Calculated properties

According to r2SCAN on HSE06 geometries, the (Hᵢ + Y_Ti) complex in anatase titanium(IV) oxide (#141) (charge +1, spin 1/2, about Cs symmetry, nucleus: Ti with 6 O at 1.82 to 2.13 Å, 2.13 Å from the atom with the most spin) (remark: a lower, rearranged state exists; in a test radical the isotropic part was over 25% off the all-electron value) has a ⁴⁷Ti Fermi contact term a_iso of 4.00 MHz and an axial component of the ⁴⁷Ti hyperfine tensor, (A∥ − a_iso)/2 of -0.18 MHz.
At the PBEsol on HSE06 geometries level, the point defect W_Ti in tetragonal strontium titanium trioxide (charge +1, spin 1/2, about C1 symmetry, nucleus: Ti with 6 O at 1.88 to 2.02 Å, 3.92 Å from the atom with the most spin) (remark: hardly checked against measurements for such a metal; much of the isotropic part may be the PAW potential's error; some of the distortion may be the host's own; the orbital term is left out, and may be large) shows a ⁴⁷Ti Fermi contact term a_iso of 3.98 MHz.